NH2 adsorbed on Ru(0001) precovered with 1.3 chd per nm², 1.59 nm² cell, chd: 1,3-cyclohexadiene; optB88-vdW//rev-vdW-DF2 (remark: the same calculation in rev-vdW-DF2 missed its lab check on clean surfaces; the search may have missed a lower arrangement of the layer; the clean surface's cell may differ in width); coverage-induced change in adsorption energy from the clean surface (positive if weaker): 0.11 eV
MoCl4 adsorbed on Mo(110) precovered with 10.7 NH per nm², 1.12 nm² cell; RPBE//rev-vdW-DF2 (remark: the same calculation in rev-vdW-DF2 missed its lab check on clean surfaces; the layer rearranges into a higher form than its reference, and a lower one may exist; an adsorbed state may be short-lived; it may split as it lands); coverage-induced change in adsorption energy from the clean surface (positive if weaker): 3.54 eV